Simulation summary

reconstructed clean β-Ga2O3(010) surface after adsorption of 7.3 HCl molecules per nm², 1.37 nm² cell | r2SCAN+rVV10 (remark: a rebuilt layer, which a real surface needn't reach; from a provisional projection) | ICOHP_avg,before of retained Ga–O back bonds for surface Ga that ends up bonded to 1 added Cl: -4.73 eV | bond-averaged ICOHP for intact back bonds from surface Ga with 1 added Cl to neighboring O, after modification: -5.19 eV
initially adsorbate-free monoclinic HfO2(-111) after uptake of 10.7 HCl per nm², 1.31 nm² cell | r2SCAN+rVV10 (remark: a rebuilt layer, which a real surface needn't reach; from a provisional projection) | ICOHP_avg,before of retained Hf–O back bonds for surface Hf that ends up bonded to 1 added Cl: -4.35 eV | bond-averaged ICOHP for intact back bonds from surface Hf with 1 added Cl to neighboring O, after modification: -4.51 eV
HF-adsorbed α-quartz SiO2(0001) (3.5 molecules/nm², initially bare with Si–O–Si termination), 1.44 nm² cell | r2SCAN+rVV10 (remark: a rebuilt layer, which a real surface needn't reach; from a provisional projection) | ICOHP_avg,before of retained Si–O back bonds for surface Si that ends up bonded to 1 added F: -9.16 eV | bond-averaged ICOHP for intact back bonds from surface Si with 1 added F to neighboring O, after modification: -9.26 eV
previously adsorbate-free (110) face of rutile-structure TiO2 in which 2 bromine atoms take the place of each of 1.7 oxygen atoms per nm², 1.15 nm² cell | r2SCAN+rVV10 (remark: a rebuilt layer, which a real surface needn't reach; from a provisional projection; sensitive to the slab's thickness) | ICOHP_avg,before of retained Ti–O back bonds for surface Ti that ends up bonded to 1 added Br: -3.94 eV | bond-averaged ICOHP for intact back bonds from surface Ti with 1 added Br to neighboring O, after modification: -4.31 eV
HF-adsorbed a-InGaZnO4 (12.0 HF/nm², initially bare surface), 1.16 nm² cell | r2SCAN+rVV10 (remark: a rebuilt layer, which a real surface needn't reach; from a provisional projection; one patch of a glass that a learned potential made) | ICOHP_avg,before of retained Ga–O back bonds for surface Ga that ends up bonded to 2 added F: -5.99 eV | bond-averaged ICOHP for intact back bonds from surface Ga with 2 added F to neighboring O, after modification: -5.44 eV
initially adsorbate-free monoclinic ZrO2(-111) after uptake of 0.8 HBr per nm², 1.33 nm² cell | r2SCAN+rVV10 (remark: from a provisional projection) | ICOHP_avg,before of retained Zr–O back bonds for surface Zr that ends up bonded to 1 added Br: -4.45 eV | bond-averaged ICOHP for intact back bonds from surface Zr with 1 added Br to neighboring O, after modification: -3.96 eV